Simulation summary

[r²SCAN+rVV10 with HSE06 band edges] gamma-InSe (R3m), interstitial Mo (remark: a lower state may be missing): ZPL for capture of a valence-band hole (initial charge state +1) = 0.68 eV, Franck–Condon relaxation energy on hole trapping by the +1 charge state = 0.12 eV, 300 K emission peak width (FWHM) for capture of a VBM hole by the +1 charge state = 0.19 eV